Calculated properties

## Ru2PtNi (space group P4mm, tetragonal), (110) facet, 7.6 Å film
r²SCAN results
remark: doubtful: it includes the strain energy of another functional's geometry
surface energy per unit area: 2.69 J m⁻²

## ordered MoSe0.5Te1.5 (space group P3m1, trigonal), substitutional arsenic on the tellurium site (site 3 of 3), 1 in 12
rev-vdW-DF2 results
remark: doubtful
ΔE_sub: 0.69 eV

## LiCl (space group Immm, orthorhombic), substitutional sulfur on the chlorine site, under +1.6% of biaxial strain in the (110) plane, 1 in 16
GGA-PBEsol results
total magnetic moment per cell: 1 Bohr magnetons
largest local magnetic moment (spin contribution): 0.522 Bohr magnetons

## Mg2ZnCl6, substitutional selenium on the chlorine site (next to 1 Mg and 2 Zn) in a sheet, 1 in 18
GGA-PBE results
ΔE_sub: 2.70 eV

## 2H-SiC, (11-20) facet, 7.7 Å film, hydrogen-capped
GGA-PBEsol results
conduction band minimum below the vacuum level: 2.22 eV

## TiNbGe4 (space group F222, orthorhombic)
PET-OMat-S (machine-learned potential) results
V/N: 16.4 Å^3/atom

## CsGaS2-mC16, (001) facet, 11.0 Å film
PET-OMat-S+D3(BJ) (machine-learned potential) results
surface energy per unit area: 0.50 J m⁻²

## Ba2ZrSnO6 (space group Fm-3m), neutral Sn-on-Zr antisite, 40-atom cell, from the pure elements
LAK results
remark: doubtful: it includes the strain energy of another functional's geometry
formation enthalpy: 5.63 eV